First-principles data

formula	space group	system	method	remark	result	experiment
La2FeAlO6	P4/mmm, no. 123	-	rev-vdW-DF2	-	magnetic moment 0.2 μB per atom	-
MgZnO2	Cm, no. 8	ε = +2.4% along [010], all other strain components zero	r²SCAN	doubtful	directional harmonic mean hole mass ⟨1/mh*⟩⁻¹ 1.045 m₀	-
FeNi2	I4/mmm, no. 139	-	GGA-PBEsol	-	unit-cell edge length a 2.471 Å; length of lattice vector c 10.44 Å; crystallographic density Dx 9.027 g/cm3; average nearest-neighbour interatomic distance 2.463 Å	FeNi2 (awaruite, Pm-3m): density = 8.1 g/cm³ (natural mineral, specific gravity, minor Co, S and SiO2)
In2Sb2SeTe5	Cm, no. 8	-	mBJ	-	calculated electronic band gap 0.0 eV	-
Pb3ZrTi2O9	Cmm2, no. 35	at a pressure of 7.5 GPa	RPBE	-	cell volume per atom 13 A^3/atom	-
vacancy-ordered double perovskite cesium hexachloroplumbate(IV)	Fm-3m, no. 225	-	GGA-PBE	-	crystallographic density Dx 3.584 g/cm3; average nearest-neighbour interatomic distance 2.853 Å; unit-cell edge length a 10.83 Å; average nearest-neighbor distance at the 6-coordinate Pb site 2.574 Å	a = 10.44 Å (K2PtCl6 type (J1_1))
B1 niobium carbide	-	-	GGA-PBEsol	-	N(E) within ~0.2 eV of EF 0.361 states/eV per atom; average electron speed at the Fermi level 8.204 10⁵ m/s; Voigt–Reuss–Hill shear modulus 213.7 GPa; Young's modulus (Voigt–Reuss–Hill average) 524.9 GPa; elastic constant C11 719.0 GPa; elastic constant C12 123.5 GPa	shear modulus = 188 GPa (B1, 300 K), Young's modulus = 580 GPa, C11 = 620 GPa (rock salt, single crystal), C12 = 200 GPa (rock salt, single crystal)
rutile tin dioxide	-	-	GGA-PBEsol	doubtful: it includes the strain energy of another functional's geometry	formation energy per atom -1.8 eV per atom	formation enthalpy = -580.7 kJ/mol (tetragonal, 298 K)